[transition-state theory on optB88-vdW//r2SCAN+rVV10 (no better than guessing on published processes)] bare (100)-oriented TiN relative to amorphous Si₃N₄ with surface group densities of 4.3 nm⁻² for NH₂ and 4.3 nm⁻² for NH, initial uptake of (benzene)(1,3-cyclohexadiene)ruthenium after the inhibitor butanethiol (100 Pa; a layer with a one-molecule gap in each cell wherever it stays), precursor pressure at the surface 10 Pa (remark: r2SCAN+rVV10 missed its lab check on sticking probabilities; first steps on ideal surfaces, not a film's selectivity; one patch of a glass that a learned potential made; the limits are for a further step that takes 1 s or no time; the slab has a lower form; this approach missed its lab check on selectivity; uptake on Si3N4 may be too low; uptake on TiN(100) is rough): lower limit of log10 of the uptake rate on TiN(100) over that on Si3N4 (150 °C) = -34.5, lower limit of log10 of the uptake rate on TiN(100) over that on Si3N4 (250 °C) = -27.9, lower limit of log10 of the uptake rate on TiN(100) over that on Si3N4 (350 °C) = -23.5, upper limit of log10 of the uptake rate on TiN(100) over that on Si3N4 (150 °C) = -29.1, upper limit of log10 of the uptake rate on TiN(100) over that on Si3N4 (250 °C) = -20.8, upper limit of log10 of the uptake rate on TiN(100) over that on Si3N4 (350 °C) = -16.1